Calculated properties

compound  case  method  remark  transition-state level on the energy profile, with the gas-phase reactant as zero [eV]
CH3CH2I* → C2H5* + I* on acac-precovered Ru(0001) (2.5 acac/nm²)  1.59 nm² cell, acac: acetylacetonate  RPBE//rev-vdW-DF2  any barrier to entering the layer is left out  1.32
elementary step (CH3)2NNH2* → CH3N(CH2)NH2* + H* on CO-covered Mo(110) with 10.7 preadsorbed CO per nm²  supercell area of 1.12 nm²  r2SCAN+rVV10//rev-vdW-DF2  the same calculation in rev-vdW-DF2 missed its lab check on clean surfaces' barriers; the barrier may be too high, as the path starts above the reactants' lowest state; any barrier to entering the layer is left out; further bonds break past the saddle  -0.20
H2O2* → OOH* + H* on acac-precovered Rh(111) (1.9 acac/nm²)  1.57 nm² cell, acac: acetylacetonate  r2SCAN+rVV10//rev-vdW-DF2  the same calculation in rev-vdW-DF2 missed its lab check on clean surfaces' barriers; any barrier to entering the layer is left out; only an estimate, as no saddle converged; the slab's lower magnetic state isn't used; a reactant or product has no intact minimum; further bonds break past the saddle  -0.43
reaction Co(iPr-dad)2* → Co(CH3CH(CH3)NCHCNCH(CH3)CH3)(iPr-dad)* + H* on Co/Si-terminated CoSi(100) precovered with 1.9 N(CH3)2 per nm²  1.56 nm² cell, iPr-dad: 1,4-diisopropyl-1,4-diazabutadiene  rev-vdW-DF2  this method missed its lab check on clean surfaces' barriers; any barrier to entering the layer is left out  -0.84
elementary step CH3CH2OH* → CH2CH2OH* + H* on CH2CHCH2-covered Ir(111) with 2.9 preadsorbed CH2CHCH2 per nm²  supercell area of 1.03 nm²  optB88-vdW//rev-vdW-DF2  the same calculation in rev-vdW-DF2 missed its lab check on clean surfaces' barriers; any barrier to entering the layer is left out  0.42